DFT results

Calculations on rhombohedral Rb2UHfS6 (rubidium uranium hafnium sulfide) (#166) with r2SCAN+rVV10 yield a per-atom electron population of the occupied Rb(4p) states of 6.0, a mean energy of the filled rubidium 4p states measured from the valence band edge of -10.34 eV, a per-atom electron population of the occupied U(6d) states of 3.0, a per-atom electron population of the occupied U(5f) states of 2.8, a mean energy of the filled uranium 5f states measured from the valence band edge of -1.75 eV and a per-atom electron population of the occupied Hf(5d) states of 2.6.